[PET-MAD-S 1.6 (machine-learned potential)] Al3MoC4 (R-3m), same cell size and shape as Ti3MoC4: bulk modulus = 167 GPa
[MACE-MPA-0+D3(BJ) (machine-learned potential)] Te4As3PSe2 (Cm): bulk modulus = 33 GPa
[MACE-MPA-0 (machine-learned potential)] InAlO2 (Cm): bulk modulus = 21 GPa
[GGA-PBEsol] IrPt2PdSi4 (Pm): bulk modulus = 203 GPa
[r²SCAN] Ta3Ru4Ti (I4/mmm): bulk modulus = 260 GPa
[MACE-MPA-0 (machine-learned potential)] Cr3Ir7 (C2/m): bulk modulus = 312 GPa
[GGA-PBEsol] In3NP2 (P3m1): bulk modulus = 77 GPa
[r²SCAN] Mn2SnSe4 (I-42m): bulk modulus = 28 GPa
[GGA-PBEsol] Ni3Sb2 (Ibam): bulk modulus = 131 GPa
[r²SCAN] YScSb (I4/mmm): bulk modulus = 74 GPa
[GGA-PBEsol] VTiAs2 (Pmc2_1), same cell size and shape as VCrAs2: bulk modulus = 210 GPa
[PET-OMAD-S+D3(BJ) (machine-learned potential)] Zr2Sn2S7Se (P3m1): bulk modulus = 46 GPa